Computed values

Compound, Case, Functional, Remark, Incorporation energy (negative if favourable) [eV]
biaxially strained (−1.5%) clean Si(001)-(2×1), "reaction S (adatom) + Si (top layer) → S (top layer) + Si (adatom) (incorporation of an adatom), surface cell area 2.29 nm²", RPBE//r2SCAN+rVV10, not checked against measurements, 0.58